Computed values

compound & symmetry & case & theory & remark & γ$_{surf}$ [J/m²] & lab value \\
\hline
TiGeSi (1 0 0) surface & C2/c & 6.4 Å thick & PBEsol & - & 1.84 & - \\
monoclinic HfO2 & P21/c & (001) surface, 7.8 Å film & LAK & doubtful: it includes the strain energy of another functional's geometry & 1.52 & - \\
delafossite CoPdO$_{2}$ (11$\bar{2}$0) surface & R$\bar{3}$m & 4.2 Å thick & PET-OMAD-S (machine-learned potential) & - & 1.73 & - \\
Mg2SSe & P3m1 & (11-20) surface, 8.3 Å film & PET-OMAD-S (machine-learned potential) & - & 0.49 & - \\
β-NaS (11$\bar{2}$0) surface & P6$_{3}$/mmc & 11.3 Å thick & SevenNet-l3i5 (machine-learned potential) & - & 0.36 & - \\
Cu3Au-type Cu$_{3}$Pd (1 1 1) surface & - & 6.3 Å thick & MEAM (force field) & - & 1.30 & - \\
InAl$_{3}$AsBi$_{3}$ (0 1 0) surface & Cm & 4.4 Å thick & PBEsol & - & 0.37 & - \\
Nb$_{2}$CN (11$\bar{2}$0) surface & P3m1 & 8.2 Å thick & PBE & - & 1.44 & - \\
monteponite (CdO) & - & (0 0 1) surface plane, 7.1 Å thick & r2SCAN & - & 0.77 & CdO (Fm-3m): mean surface energy 0.5 J/m² (rough surface enthalpy from heat of dissolution of powder, heat of solution calorimetry) \\
CSi2 & Imm2 & (100) surface, 9.7 Å film & RPBE & - & 1.41 & - \\
Hg$_{5}$S$_{3}$Te$_{2}$ (11$\bar{2}$0) surface & R3m & 4.4 Å thick & PET-OMat-S (machine-learned potential) & - & 0.04 & - \\
SnAgAu$_{2}$ (11$\bar{2}$0) surface & P$\bar{6}$m2 & 6.2 Å thick & PBEsol+D3(BJ) & doubtful: it includes the strain energy of another functional's geometry & 1.37 & - \\
GaIn$_{2}$As$_{3}$ (1 0 0) surface & Imm2 & 4.2 Å thick & PBE+D3 & doubtful: it includes the strain energy of another functional's geometry & 0.54 & - \\
AgSe (1 1 0) surface & F$\bar{4}$3m & 10.5 Å thick & r2SCAN+D3(BJ) & - & 0.46 & - \\
Sn$_{2}$Ni$_{3}$Sb$_{2}$ (0 0 1) surface & C2/m & 10.2 Å thick & PBEsol & - & 0.87 & - \\
MoP (11$\bar{2}$0) surface & P$\bar{6}$m2 & 4.9 Å thick & PBE & - & 2.19 & - \\